## ZrSi3C4 in P-4m2
GLLB-SC results
remark: doubtful
mh* (harmonic average over directions): 0.760 m₀